{"formula": "manganese aluminum", "sg": "No. 221", "lab value": "MnAl (τ, P4/mmm): ordered moment = 1.94 μB (for Mn)", "xc": "HSEsol", "N(E) within ~0.4 eV of EF [states/eV per atom]": 0.327, "spin polarization near EF [%]": -47.25, "highest spin magnetic moment among all atomic sites [μB]": 3.704}
{"formula": "SrMg6Al2", "sg": "No. 123", "case": "V_Al (q = 0), 72-atom supercell", "xc": "DFT (r2SCAN)", "N(E) within ~0.4 eV of EF [states/eV per atom]": 0.412}
{"formula": "TaMo7", "sg": "No. 166", "xc": "hybrid DFT (HSE06)", "N(E) within ~0.4 eV of EF [states/eV per atom]": 0.387}
{"formula": "Mo3ReS6Se2", "sg": "No. 25", "xc": "GFN1-xTB (tight binding)", "remark": "doubtful: it relaxed to a cell whose proportions differ from the given one's by over 8%", "N(E) within ~0.4 eV of EF [states/eV per atom]": 0.252}
{"formula": "Pt3Ag5", "sg": "No. 166", "xc": "WC", "N(E) within ~0.4 eV of EF [states/eV per atom]": 0.436}
{"formula": "WAl4", "sg": "No. 8", "case": "Ge_Al (site 2 of 7), substituted fraction x = 1/24", "xc": "optB88-vdW", "N(E) within ~0.4 eV of EF [states/eV per atom]": 0.277}
{"formula": "SrCuGa6", "sg": "No. 123", "case": "O_i (q = 0), 32-atom supercell", "xc": "DFT (r2SCAN)", "N(E) within ~0.4 eV of EF [states/eV per atom]": 0.214}
{"formula": "Hf2BTe", "sg": "No. 166", "xc": "DFT (r2SCAN)", "N(E) within ~0.4 eV of EF [states/eV per atom]": 0.367}